1. Mn$_{4}$CuC$_{2}$As (P-6m2, #187): PBEsol E$_{form}$ -0.02 eV per atom
2. AgCuAl (Imma, #74): PBEsol E$_{form}$ -0.13 eV per atom